With PET-OMAD-S (machine-learned potential), we obtain for Hg4Zn2SeS2Te3 in Pm a volume per atom of 28.0 A^3/atom.
With PET-OMat-S+D3(BJ) (machine-learned potential), we obtain for orthorhombic AlGaSbBi in I2_12_12_1 a volume per atom of 30.6 A^3/atom.